When cubic TiVCoAl in F$\bar{4}$3m, No. 216 is calculated with MACE-MPA-0+D3(BJ) (machine-learned potential) (remark: without LO-TO splitting), the top optical phonon is 360 cm⁻¹.
We ran DFT (PBEsol) on orthorhombic Sr$_{2}$Cu$_{2}$Zn in Immm, No. 71 (remark: without LO-TO splitting) and found that its top optical phonon is 220 cm⁻¹.
When tetragonal Pt$_{7}$Ga$_{2}$Sn in I4/mmm, No. 139 is calculated with PET-MAD-S 1.6 (machine-learned potential) (remark: without LO-TO splitting), the top optical phonon is 248 cm⁻¹.
When trigonal InGaSeTe in P3m1, No. 156 is calculated with rVV10 (remark: doubtful: it relaxed to a cell whose proportions differ from the given one's by over 8%; without LO-TO splitting), the top optical phonon is 226 cm⁻¹.
When Zr2GaC in R3m is calculated with PET-OMat-S (machine-learned potential) (remark: without LO-TO splitting), the top optical phonon is 568 cm⁻¹.
When hexagonal Sc$_{6}$MnAs$_{2}$ in P$\bar{6}$2m, No. 189 is calculated with PET-OMat-S (machine-learned potential) (remark: without LO-TO splitting), the top optical phonon is 256 cm⁻¹.
When rhombohedral CaLaAsSe in R3m, No. 160 is calculated with SevenNet-l3i5 (machine-learned potential) (remark: without LO-TO splitting), the top optical phonon is 188 cm⁻¹.
When monoclinic Pd$_{6}$CuGa$_{5}$ in P2/m, No. 10 is calculated with PET-MAD-S 1.6 (machine-learned potential) (remark: doubtful: it relaxed to a cell whose proportions differ from the given one's by over 8%; without LO-TO splitting), the top optical phonon is 233 cm⁻¹.
We ran DFT (PBEsol) on rhombohedral Ag$_{8}$Cu in R$\bar{3}$, No. 148 (remark: without LO-TO splitting) and found that its top optical phonon is 178 cm⁻¹.
We ran SevenNet-0 (machine-learned potential) on monoclinic Ti$_{2}$VPd$_{8}$ in C2/m, No. 12 (remark: doubtful: it relaxed to a cell whose proportions differ from the given one's by over 8%; without LO-TO splitting) and found that its top optical phonon is 205 cm⁻¹.
We ran PET-OMat-S (machine-learned potential) on tetragonal Ti$_{4}$Ru$_{5}$Ga in P4/mmm, No. 123 (remark: without LO-TO splitting) and found that its top optical phonon is 362 cm⁻¹.
We ran PET-OMat-S (machine-learned potential) on tetragonal Co$_{5}$Si in P4/mmm, No. 123 (remark: without LO-TO splitting) and found that its top optical phonon is 363 cm⁻¹.
We ran PET-OMat-S (machine-learned potential) on Y2Au2Bi in P4/mbm (remark: without LO-TO splitting) and found that its top optical phonon is 148 cm⁻¹.
When monoclinic CaZr$_{5}$N$_{6}$ in C2/m, No. 12 is calculated with DFT (PBEsol) (remark: without LO-TO splitting), the top optical phonon is 552 cm⁻¹.
When cubic VMo in Pm$\bar{3}$m, No. 221 is calculated with PET-MAD-S 1.6 (machine-learned potential) (remark: without LO-TO splitting), the top optical phonon is 263 cm⁻¹.
When hexagonal Ca$_{2}$Cu$_{3}$Zn in P6$_{3}$/mmc, No. 194 is calculated with DFT (PBEsol) (remark: without LO-TO splitting), the top optical phonon is 224 cm⁻¹.